Computed values

With WC, we obtain for CsCu2P (space group I41/amd, no. 141) (at p = 0.5 GPa) a hole eff. mass (directional harmonic avg.) of 0.761 mₑ.
Calculations on FeTeCl7 (space group P1, no. 1) with DFT-LDA (remark: doubtful) yield a hole eff. mass (directional harmonic avg.) of 4.168 mₑ.
Calculations on NaAgI6 (space group P-1, no. 2) (+1.5% biaxial strain parallel to (001), zero out-of-plane strain) with GGA-PBEsol (remark: doubtful) yield a hole eff. mass (directional harmonic avg.) of 0.277 mₑ.
With r²SCAN, we obtain for Na4MgSi2Se6 (space group C2, no. 5) (uniaxial strain ε = -2% along [100]) (remark: doubtful) a hole eff. mass (directional harmonic avg.) of 1.353 mₑ.
Calculations on BeCd4Se5 (space group I-4, no. 82) with GGA-PBEsol yield a hole eff. mass (directional harmonic avg.) of 0.220 mₑ.
Calculations on CrFCl2 (space group Immm) (+1% biaxial strain in the (001) plane) with TASK yield a hole eff. mass (directional harmonic avg.) of 2.144 mₑ and a maximum local spin moment of 2.932 Bohr magnetons.
With GGA-PBEsol, we obtain for Mg4MnCd3S4Te4 (space group Cm) a hole eff. mass (directional harmonic avg.) of 0.405 mₑ and a maximum local spin moment of 4.208 Bohr magnetons.
With DFT-LDA, we obtain for C26H10F4S4 (space group P21/c) (at 1.5 GPa) (remark: doubtful: the k-points may have missed a band edge, or a crossing of bands) a hole eff. mass (directional harmonic avg.) of 4.265 mₑ.
Calculations on C18H4I4N4S4 (space group P-1, no. 2) (at p = 2 GPa) with TASK yield a hole eff. mass (directional harmonic avg.) of 2.889 mₑ.
Calculations on GaS (space group R-3m, no. 166) ((10-10) biaxial strain, ε = -2%) with vdW-DF yield a hole eff. mass (directional harmonic avg.) of 0.448 mₑ.
Calculations on ordered Mg0.5Zn0.5Se (space group R3m, no. 160) with GGA-PBEsol yield a hole eff. mass (directional harmonic avg.) of 0.336 mₑ.
Calculations on InAl5P6 (space group C222, no. 21) ((001) biaxial strain, ε = -2.25%) with r²SCAN yield a hole eff. mass (directional harmonic avg.) of 0.372 mₑ, a ΔE vs. the undeformed cell of 9.372 meV atom⁻¹ and a direction-averaged in-plane stress σ_ip (positive for tension) of -3.187 GPa.